r²SCAN+rVV10 with independent particles and HSE06's gap gives MgCsP (space group P4/nmm) (gap: HSE06, wavelength: 589, thickness: 500) an electronic contribution to the relative permittivity at the independent-particle level of 6.09.
r²SCAN+rVV10 with independent particles and HSE06's gap predicts that ZrSrSe<sub>2</sub>S (space group Pnma) (gap: HSE06, wavelength: 589, thickness: 500) has an electronic contribution to the relative permittivity at the independent-particle level of 7.77.
r²SCAN+rVV10 with independent particles and HSE06's gap gives PtCs<sub>2</sub>P<sub>2</sub> (space group Cmcm) (gap: HSE06, wavelength: 589, thickness: 500) an electronic contribution to the relative permittivity at the independent-particle level of 7.19.
r²SCAN with independent particles and HSE06's gap predicts that IrAsP (space group P2<sub>1</sub>/c) (gap: HSE06, wavelength: 589, thickness: 500) has an electronic contribution to the relative permittivity at the independent-particle level of 15.12.
r²SCAN+rVV10 with independent particles and HSE06's gap predicts that HeAlF₃ (space group #221) (gap: HSE06, wavelength: 157, thickness: 500) has an electronic contribution to the relative permittivity at the independent-particle level of 1.86.
r²SCAN with independent particles and HSE06's gap gives KLi2TaO4 (space group Ama2) (gap: HSE06, wavelength: 589, thickness: 500) an electronic contribution to the relative permittivity at the independent-particle level of 2.91.
r²SCAN+rVV10 with independent particles and HSE06's gap predicts that RbBr<sub>3</sub> (rubidium tribromide) (space group I4/mcm) (gap: HSE06, wavelength: 589, thickness: 500) has an electronic contribution to the relative permittivity at the independent-particle level of 5.01.
r²SCAN with independent particles and HSE06's gap gives AlSiP (space group Pnma) (gap: HSE06, wavelength: 589, thickness: 500) an electronic contribution to the relative permittivity at the independent-particle level of 8.95.
r²SCAN+rVV10 with independent particles and HSE06's gap predicts that Au2 Cs3 N12 Rb3 (space group C2/m, No. 12) (gap: HSE06, wavelength: 589, thickness: 500) has an electronic contribution to the relative permittivity at the independent-particle level of 4.33.